DFT results

Task: estimate the GFN1-xTB (tight binding) result for ZrTiS4 in P21212.
Answer: total-energy difference E − E_P4/nbm -86.35 meV/atom

Task: estimate the GGA-PBEsol result for ordered Hf0.5Ti0.5O2 in No. 18.
Answer: total-energy difference E − E_P4/nbm 18.45 meV/atom